amorphous phase of InGaZnO<sub>4</sub> (3 K/ps quench), O atom (bonded to 3 In and 1 Zn; 3.68 Å from the defect) at interstitial H (charge -1; as a hydroxyl; nearest metals Ga at 2.3 Å, Zn at 2.5 Å, Zn at 2.6 Å, In at 3.0 Å and Zn at 3.1 Å)
functional: r²SCAN
remark: such values missed their lab check; a learned potential made the glass; it may ionize in a larger cell; metals trap two of the electrons, and in HSE06 such forms are almost never as stable as charge +1
nuclear quadrupole coupling constant C_Q of ¹⁷O: -2.03 MHz
EFG asymmetry parameter η: 0.82